HSE06 predicts that triclinic Si3H(NH2)NCl7 [P1] has a theoretical least direct gap of 6.51 eV.
r2SCAN predicts that monoclinic Rb3CuZrS4 [P21] has a theoretical least direct gap of 2.39 eV.
r2SCAN gives CsAlF4 [P4/mmm] a formation energy of -3.64 eV/atom.
r2SCAN predicts that Rb2K4O3 [C2/m] has a density of 3.02 g/cm³, an energy above competing phases of 6 meV/atom and a cohesive energy of 2.62 eV/atom.
r2SCAN+rVV10 predicts that triclinic Mo3N4S7Cl4 [P1] (no spin) has a formation energy of -0.62 eV/atom.
r2SCAN gives MnFe4Ir8 [Cm] a volume of 13.6 Å³/atom.
r2SCAN+rVV10 predicts that monoclinic CsTaSe5 [P21] has a volume of 31.9 Å³/atom.
r2SCAN predicts that Th2Al [I4/mcm] has a bulk modulus of 70 GPa.
r2SCAN gives monoclinic Na4PtO4 [C2/m] a density of 4.98 g/cm³, an energy above competing phases of 70 meV/atom and a cohesive energy of 3.64 eV/atom.
r2SCAN predicts that MnAlO3 [Pna21] has a theoretical band gap of 0.16 eV.
When SiO2 (quartz, P3121) is measured, the band gap is 9.0 eV (approximate). r2SCAN gives alpha-quartz SiO2 [P3221] (no spin) a theoretical band gap of 6.60 eV.
Measurements on BaTiO3 (P4mm) find a band gap of 3.2 eV (undoped). HSE06 gives tetragonal BaTiO3 a theoretical band gap of 3.32 eV.
a learned potential, on a structure that the potential relaxed and DFT didn't gives trigonal Rb2SF6 [P-3m1] a volume by a learned potential, on a structure that it relaxed and DFT didn't of 15.36 Å³ per atom, a formation energy by a learned potential, on a structure that it relaxed and DFT didn't of -2.135 eV per atom and an energy above rivals by a learned potential, on a structure that it relaxed and DFT didn't of 120 meV per atom.
r2SCAN+U+rVV10 gives monoclinic MnWCl5 [C2/m] a magnetic moment of 0.00 μB/atom.
r2SCAN+U predicts that FeGe2SbO8 [Pm] has a largest atomic moment of 3.97 μB, a magnetisation of 0.00 T and a lead of parallel spins over the best other order of -17 meV per magnetic atom.
r2SCAN predicts that TlMnF4 [C2/c] has a formation energy of -2.61 eV/atom.
r2SCAN+U predicts that monoclinic Ca2NiTeO6 [P21/c] has a formation energy of -2.24 eV/atom.
r2SCAN+D4 predicts that TiNb2Br6 [P1] has a volume of 26.0 Å³/atom.
PBEsol gives tetragonal CsNdRu4As4 [P4/mmm] (remark: 4f moments left out) a magnetic moment of 0.00 μB/atom.
r2SCAN+U predicts that rhombohedral NiMnF6 [R-3] has a formation energy of -2.46 eV/atom.
Slack's formula on r2SCAN's elastic constants predicts that monoclinic RbSn [C2/c] has a lattice thermal conductivity at 300 K by Slack's formula of 0.3 W/(m K).
r2SCAN+rVV10 gives Rb2ReCl6 [Fm-3m] a bulk modulus of 19 GPa.
r2SCANh predicts that rhombohedral Li4NCl [R-3m] has a formation energy of -1.01 eV/atom.
PBE gives orthorhombic Ta2MnSi6 [C222] a magnetic moment of 0.10 μB/atom.